Simulation summary

r2SCAN+rVV10 run on hydroxylated (001)-oriented monoclinic HfO2 surface with 7.6 × 10¹⁴ bridging OH/cm², band of the bend of OH bonded to two Hf (the highest in wavenumber of 5 such; one mode per cell) at the reacting site after the step O-H* + (O)2HfCl2* → (O)3HfCl* + HCl (earlier: HfCl4 binds at O-H and loses Cl as HCl, then the grafted group loses Cl as HCl to another O-H; one surface proton had also moved), computational cell 1.1 nm² in area (remark: not checked against measurements; the product may have lower forms) finished: surface-normal component of the infrared intensity per cell = 0.0 km/mol